r²SCAN predicts that InN (P63mc) with S on 1.39% of the N sites (4.5×10²⁰ cm⁻³) (periodic array of neutral dopants, at the undoped r2SCAN lattice) (remark: the same calculation in HSE06 missed its lab check) has a Δm*_opt/m*_opt due to SOC (rigid-band undoped host, same electron count) of 0.0 %.
r²SCAN predicts that AlSb (F-43m) at a substitutional Cd doping level of 2.7×10²⁰ cm⁻³ (Al-site dopant fraction x = 1.56%) (periodic array of neutral dopants, at the undoped r2SCAN+rVV10 lattice) (remark: the same calculation in HSE06 missed its lab check) has a relative change in the optical effective mass due to spin-orbit coupling for the undoped host at the same hole density in the rigid-band approximation of 19 %.
r²SCAN predicts that InP (F-43m) at a substitutional Hg doping level of 6.1×10²⁰ cm⁻³ (In-site dopant fraction x = 3.12%) (periodic array of neutral dopants, at the undoped r2SCAN+rVV10 lattice) (remark: the same calculation in HSE06 missed its lab check) has a relative change in the optical effective mass due to spin-orbit coupling for the undoped host at the same hole density in the rigid-band approximation of 7 %.
r²SCAN gives Ge (Fd-3m) with V on 0.781% of the Ge sites (3.4×10²⁰ cm⁻³) (periodic array of neutral dopants, at the undoped r2SCAN lattice, conduction band edge taken at L) (remark: the same calculation in HSE06 missed its lab check) a relative change in the optical effective mass due to spin-orbit coupling for the undoped host at the same hole density in the rigid-band approximation of 18 %.
r²SCAN predicts that InN (P63mc) with O on 2.78% of the N sites (8.9×10²⁰ cm⁻³) (periodic array of neutral dopants, at the undoped r2SCAN lattice) (remark: the same calculation in HSE06 missed its lab check) has a Δm*_opt/m*_opt due to SOC (rigid-band undoped host, same electron count) of 0.0 %.